At the r²SCAN on r²SCAN+rVV10 geometries level, a free-standing (101) film of 8 cation layers cut from polar orthorhombic (Pca21) Hf0.5Zr0.5O2 (polar axis c, Hf and Zr in alternate planes, with 3 × (O replaced by 2 F) on each face per 37 Å² cell) (remark: not checked against measurements) shows a bulk energy difference ΔE, parent phase minus monoclinic (P21/c) phase of 54.6 meV per cation and a difference in vacuum energy level, positively poled face minus negatively poled face of -0.96 eV.

According to PBEsol on r²SCAN+rVV10 geometries, a free-standing (011) film of 8 cation layers cut from polar orthorhombic (Pca21) HfO2 (polar axis c, with 1 HCl taken up on each face per 37 Å² cell) (remark: not checked against measurements) has a bulk energy difference ΔE, parent phase minus monoclinic (P21/c) phase of 60.0 meV per cation.

According to LDA on r²SCAN+rVV10 geometries, a slab model of the orthorhombic Pbcn ZrO2 (110) surface (free-standing, 4 cation layers) (indices based on a 5.0 × 5.6 × 5.2 Å unit cell, bare surfaces) (remark: not checked against measurements) has a bulk energy difference ΔE, parent phase minus monoclinic (P21/c) phase of 198.1 meV per cation.